r2SCAN gives La₂ZnSi [P2₁/m] a formation energy per atom of -0.58 eV atom⁻¹. EAM (force field) gives Ta₈Pt (100) [I4/mmm] (19.2 Å thick layer) a surface energy γ of 2.48 J m-2. r2SCAN+D3(BJ)-ATM predicts that the (110) surface of MoIr [P4/mmm] (9.7 Å film) has a vacuum work function of 4.64 eV. r2SCAN+rVV10 gives In_Mo (site 2 of 2) in ZrWMo₂S₈ [P3m1] (1 out of 8) a ΔE_sub of 4.67 eV. HSE06 gives α-quartz germanium dioxide a lattice constant a of 5.064 angstrom, a lattice parameter c of 5.697 angstrom, a crystallographic density D_x of 4.120 g/cc, a ⟨d_NN⟩ of 1.739 angstrom and a minimum atomic pair distance r_min of 1.739 angstrom. Experimentally, GeO2 (P3121) has a = 4.987, c = 5.652 Å (α-quartz type, 299 K) and a density of 4.228 g/cm³ (hexagonal, α-quartz type). HSE06+D3(BJ) gives V4SeS7 [P3m1] a net spin moment of 0.33 Bohr magnetons per atom. rev-vdW-DF2 gives Ge₄Bi₃SbS₄Te₆ [Cm] (remark: doubtful) a conduction-band effective mass of 0.23 m0. HSE06 gives Y_Ca (10-fold site) in Ca₅Pt₂ [P1̄] (1 out of 20) (remark: doubtful: it includes the strain energy of another functional's geometry) a ΔE_sub of -0.12 eV.